With r²SCAN+rVV10, we obtain for the reaction SiCl4(g) + H* → SiCl3* + HCl(g) (exchange with a surface group; the two bonds swap partners) at a surface Si atom on H-covered Si(111) (1.15 nm² cell) a length of the new Si-Si bond in the product of 2.36 Å.
With r²SCAN+rVV10, we obtain for (N,N'-diisopropylacetamidinato)copper dimer adsorbed on α-cristobalite SiO2(101) with 4.9 single silanols per nm² (coverage 0.61 per nm², intact) a net Bader charge on the adsorbate of 0.14 e and a vacuum level shift on adsorption of -0.65 eV.
With LAK on r²SCAN geometries, we obtain for an O atom (bonded to 2 Ga and 1 Zn; 2.86 Å from the defect) at an O vacancy (charge +2; the missing O was bonded to 1 Ga and 3 Zn; nearest metals Ga at 2.1 Å, Zn at 2.2 Å, Zn at 2.4 Å, Zn at 3.1 Å and Zn at 3.1 Å) in amorphous ternary oxide containing gallium and zinc in a mole ratio of 1 to 2 (remark: such values missed their lab check; a learned potential made the glass) a quadrupole coupling C_Q of ¹⁷O of 5.25 MHz.
Calculations on an In atom (bonded to 6 O; 3.53 Å from the defect) at an O vacancy holding one H (charge +1; as H on metal; the missing O was bonded to 2 Ga and 1 Zn; nearest metals Ga at 1.7 Å, Ga at 1.9 Å, Zn at 2.0 Å, In at 3.2 Å and Zn at 3.4 Å) in a-InGaZnO (In:Ga:Zn = 1:1:2) with r²SCAN (remark: such values missed their lab check, which had only other elements; a learned potential made the glass) yield a quadrupole coupling C_Q of ¹¹⁵In of 176 MHz and a field-gradient asymmetry η of 0.08.
With ωB97M-V/SMD//B3LYP-D4, we obtain for the first intermediate in the aqueous cleavage of the Si-N bond of Si(NH2)3-N(CH3)SiH3 (a cluster model of SiCN) by water (3 further explicit waters, in pure water, associative path; at this point: adduct) a Si-N Wiberg bond order (bond to the leaving group) of 0.72, an intrinsic atomic orbital charge on the central Si of 1.71 e, an intrinsic atomic orbital charge on the leaving N of -1.02 e and a Si-O Wiberg bond order (new bond) of 0.57.
With r²SCAN+rVV10, we obtain for a free-standing cubic (P$\bar{4}$3m) HfO$_2$(111) slab with 4 cation layers (bare, held to its symmetry) (remark: not checked against measurements; keeps its phase only while its symmetry is held) an effective coordination number in cation layer 1 (counted from the face with the higher vacuum level) of 6.5, an effective coordination number in cation layer 2 (counted from the face with the higher vacuum level) of 7.4, an effective coordination number in cation layer 3 (counted from the face with the higher vacuum level) of 7.5 and an effective coordination number in cation layer 4 (counted from the face with the higher vacuum level) of 6.6.
With r²SCAN+rVV10, we obtain for the reaction APTES → SiC9H23NO3* (in which the surface's N-Si bond parts; APTES = (3-aminopropyl)triethoxysilane) on amorphous Si$_3$N$_4$ film surface with NH$_2$ and NH site densities of 4.3 and 4.3 nm⁻², respectively (1.16 nm² cell) (remark: one patch of a glass that a learned potential made; the slab has a lower form) a N-Si distance at the transition state (a bond that the reaction forms) of 2.30 Å, a N-Si distance at the transition state (a bond that the reaction breaks) of 2.45 Å, a lower bound on the transition state's imaginary frequency of 192 cm-1 and a zero-point correction to the transition-state energy (relative to the separated reactants) of 0.04 eV.
Calculations on Si$_2$Cl$_6$ on unpassivated MgO(100) (coverage 0.71 per nm², intact) with r²SCAN+rVV10 (remark: a bond of the surface opens) yield a net Bader charge on the adsorbate of -0.15 e and a vacuum level shift on adsorption of 1.11 eV.